DFT results

free pair of neutral krypton and strontium atoms, lowest-energy electronic solution found, vs. two non-interacting atoms by scalar-relativistic CCSD(T) (remark: not checked against measurements) -> interaction energy at a separation of 0.7 Å 689.8 eV, interaction energy at a separation of 0.8 Å 436.3 eV, interaction energy at a separation of 0.9 Å 291.0 eV, interaction energy at a separation of 1 Å 199.7 eV, interaction energy at a separation of 1.3 Å 71.28 eV, interaction energy at a separation of 1.4 Å 51.03 eV
an isolated pair of neutral In atoms, lowest electronic state found, relative to the separate atoms by scalar-relativistic r2SCAN (remark: not checked against measurements) -> interaction energy at a separation of 2.4 Å -0.805 eV, interaction energy at a separation of 2.6 Å -1.199 eV
an isolated pair of neutral He and Te atoms, lowest electronic state found, relative to the separate atoms by scalar-relativistic MP2 (remark: not checked against measurements) -> interaction energy at a separation of 1.4 Å 4.115 eV, interaction energy at a separation of 1.5 Å 3.002 eV, interaction energy at a separation of 1.6 Å 2.331 eV, interaction energy at a separation of 1.8 Å 1.684 eV, interaction energy at a separation of 2 Å 1.190 eV, interaction energy at a separation of 2.2 Å 0.645 eV
free pair of neutral vanadium and manganese atoms, lowest-energy electronic solution found, vs. two non-interacting atoms by scalar-relativistic MP2 (remark: not checked against measurements) -> interaction energy at a separation of 0.25 Å 6561.4 eV, interaction energy at a separation of 0.3 Å 4195.5 eV, interaction energy at a separation of 0.35 Å 2812.6 eV, interaction energy at a separation of 0.4 Å 1975.1 eV, interaction energy at a separation of 0.45 Å 1440.7 eV, interaction energy at a separation of 0.5 Å 1047.8 eV
an isolated pair of neutral Na and Zn atoms, lowest electronic state found, relative to the separate atoms by scalar-relativistic CCSD(T) (remark: not checked against measurements) -> interaction energy at a separation of 2.8 Å 0.077 eV
free pair of neutral lithium and zinc atoms, lowest-energy electronic solution found, vs. two non-interacting atoms by scalar-relativistic ωB97M-V (remark: not checked against measurements) -> interaction energy at a separation of 0.07 Å 10997.2 eV, interaction energy at a separation of 0.1 Å 6443.8 eV, interaction energy at a separation of 0.125 Å 4500.2 eV, interaction energy at a separation of 0.15 Å 3284.7 eV, interaction energy at a separation of 0.2 Å 1884.2 eV, interaction energy at a separation of 0.25 Å 1155.7 eV
free pair of neutral magnesium and tellurium atoms, lowest-energy electronic solution found, vs. two non-interacting atoms by scalar-relativistic Hartree-Fock (remark: not checked against measurements) -> interaction energy at a separation of 2 Å 1.895 eV, interaction energy at a separation of 2.2 Å 0.391 eV, interaction energy at a separation of 2.4 Å -0.554 eV
free pair of neutral phosphorus and krypton atoms, lowest-energy electronic solution found, vs. two non-interacting atoms by scalar-relativistic ωB97M-V (remark: not checked against measurements) -> interaction energy at a separation of 1.8 Å 5.220 eV, interaction energy at a separation of 2 Å 2.867 eV, interaction energy at a separation of 2.2 Å 1.883 eV, interaction energy at a separation of 2.4 Å 1.504 eV, interaction energy at a separation of 2.6 Å 0.887 eV, interaction energy at a separation of 2.8 Å 0.474 eV
an isolated pair of neutral Ni and Te atoms, lowest electronic state found, relative to the separate atoms by scalar-relativistic ωB97M-V (remark: not checked against measurements) -> interaction energy at a separation of 2.2 Å -2.324 eV
free pair of neutral sodium and thallium atoms, lowest-energy electronic solution found, vs. two non-interacting atoms by scalar-relativistic LDA (remark: not checked against measurements) -> interaction energy at a separation of 0.6 Å 751.3 eV, interaction energy at a separation of 0.7 Å 444.3 eV, interaction energy at a separation of 0.8 Å 276.5 eV
free pair of neutral neon and gallium atoms, lowest-energy electronic solution found, vs. two non-interacting atoms by scalar-relativistic PBE0 (remark: not checked against measurements) -> interaction energy at a separation of 0.15 Å 10388.7 eV, interaction energy at a separation of 0.2 Å 5945.3 eV, interaction energy at a separation of 0.25 Å 3797.3 eV, interaction energy at a separation of 0.3 Å 2510.1 eV, interaction energy at a separation of 0.35 Å 1691.8 eV, interaction energy at a separation of 0.4 Å 1176.0 eV
free pair of neutral selenium and rhodium atoms, lowest-energy electronic solution found, vs. two non-interacting atoms by scalar-relativistic ωB97M-V (remark: not checked against measurements) -> interaction energy at a separation of 0.7 Å 716.2 eV, interaction energy at a separation of 0.8 Å 441.7 eV, interaction energy at a separation of 0.9 Å 276.9 eV, interaction energy at a separation of 1 Å 172.3 eV, interaction energy at a separation of 1.1 Å 105.6 eV, interaction energy at a separation of 1.2 Å 64.35 eV
an isolated pair of neutral Zr and Ta atoms, lowest electronic state found, relative to the separate atoms by scalar-relativistic CCSD(T) (remark: not checked against measurements; lacks spin-orbit coupling, which matters here) -> interaction energy at a separation of 1.8 Å 0.271 eV
free pair of neutral copper and zirconium atoms, lowest-energy electronic solution found, vs. two non-interacting atoms by scalar-relativistic MP2 (remark: not checked against measurements) -> interaction energy at a separation of 0.35 Å 5046.6 eV, interaction energy at a separation of 0.4 Å 3519.7 eV, interaction energy at a separation of 0.45 Å 2507.2 eV, interaction energy at a separation of 0.5 Å 1832.1 eV, interaction energy at a separation of 0.6 Å 1023.4 eV, interaction energy at a separation of 0.7 Å 553.1 eV
an isolated pair of neutral Ca and Ag atoms, lowest electronic state found, relative to the separate atoms by scalar-relativistic LDA (remark: not checked against measurements) -> interaction energy at a separation of 1.2 Å 51.48 eV, interaction energy at a separation of 1.3 Å 33.35 eV, interaction energy at a separation of 1.4 Å 21.50 eV, interaction energy at a separation of 1.5 Å 13.71 eV, interaction energy at a separation of 1.6 Å 8.508 eV, interaction energy at a separation of 1.8 Å 2.794 eV
free pair of neutral argon and vanadium atoms, lowest-energy electronic solution found, vs. two non-interacting atoms by scalar-relativistic Hartree-Fock (remark: not checked against measurements) -> interaction energy at a separation of 1.8 Å 5.291 eV, interaction energy at a separation of 2 Å 2.723 eV, interaction energy at a separation of 2.2 Å 1.542 eV, interaction energy at a separation of 2.4 Å 1.014 eV, interaction energy at a separation of 2.6 Å 0.734 eV, interaction energy at a separation of 2.8 Å 0.533 eV
free pair of neutral zinc and arsenic atoms, lowest-energy electronic solution found, vs. two non-interacting atoms by scalar-relativistic MP2 (remark: not checked against measurements) -> interaction energy at a separation of 1.8 Å 2.372 eV, interaction energy at a separation of 2 Å 0.963 eV, interaction energy at a separation of 2.2 Å 0.230 eV, interaction energy at a separation of 2.4 Å -0.015 eV
free pair of neutral gallium and ruthenium atoms, lowest-energy electronic solution found, vs. two non-interacting atoms by scalar-relativistic MP2 (remark: not checked against measurements) -> interaction energy at a separation of 1.6 Å 6.102 eV, interaction energy at a separation of 1.8 Å 0.628 eV, interaction energy at a separation of 2 Å -1.586 eV, interaction energy at a separation of 2.2 Å -2.857 eV
free pair of neutral scandium and lutetium atoms, lowest-energy electronic solution found, vs. two non-interacting atoms by scalar-relativistic ωB97M-V (remark: not checked against measurements) -> interaction energy at a separation of 0.7 Å 601.5 eV, interaction energy at a separation of 0.8 Å 356.3 eV, interaction energy at a separation of 0.9 Å 216.3 eV, interaction energy at a separation of 1 Å 134.8 eV, interaction energy at a separation of 1.1 Å 86.48 eV, interaction energy at a separation of 1.2 Å 56.39 eV
free pair of neutral boron and gold atoms, lowest-energy electronic solution found, vs. two non-interacting atoms by scalar-relativistic CCSD(T) (remark: not checked against measurements) -> interaction energy at a separation of 1.1 Å 24.26 eV, interaction energy at a separation of 1.2 Å 13.23 eV, interaction energy at a separation of 1.3 Å 6.335 eV, interaction energy at a separation of 1.4 Å 1.998 eV, interaction energy at a separation of 1.5 Å -0.694 eV, interaction energy at a separation of 1.6 Å -2.309 eV
free pair of neutral nickel and barium atoms, lowest-energy electronic solution found, vs. two non-interacting atoms by scalar-relativistic CCSD(T) (remark: not checked against measurements) -> interaction energy at a separation of 0.45 Å 3123.0 eV, interaction energy at a separation of 0.5 Å 2227.9 eV, interaction energy at a separation of 0.6 Å 1219.7 eV, interaction energy at a separation of 0.7 Å 714.7 eV, interaction energy at a separation of 0.8 Å 424.5 eV, interaction energy at a separation of 0.9 Å 251.4 eV
free pair of neutral nitrogen and gallium atoms, lowest-energy electronic solution found, vs. two non-interacting atoms by scalar-relativistic LDA (remark: not checked against measurements) -> interaction energy at a separation of 0.125 Å 10340.3 eV, interaction energy at a separation of 0.15 Å 7447.4 eV, interaction energy at a separation of 0.2 Å 4219.3 eV, interaction energy at a separation of 0.25 Å 2632.2 eV, interaction energy at a separation of 0.3 Å 1770.8 eV, interaction energy at a separation of 0.35 Å 1235.8 eV
an isolated pair of neutral Al and Ar atoms, lowest electronic state found, relative to the separate atoms by scalar-relativistic ωB97M-V (remark: not checked against measurements) -> interaction energy at a separation of 0.4 Å 1134.4 eV, interaction energy at a separation of 0.45 Å 827.2 eV, interaction energy at a separation of 0.5 Å 611.9 eV, interaction energy at a separation of 0.6 Å 356.6 eV, interaction energy at a separation of 0.7 Å 225.1 eV, interaction energy at a separation of 0.8 Å 151.8 eV
an isolated pair of neutral Ta and Bi atoms, lowest electronic state found, relative to the separate atoms by scalar-relativistic CCSD(T) (remark: not checked against measurements; lacks spin-orbit coupling, which matters here) -> interaction energy at a separation of 2 Å 3.048 eV, interaction energy at a separation of 2.2 Å -0.857 eV, interaction energy at a separation of 2.4 Å -2.221 eV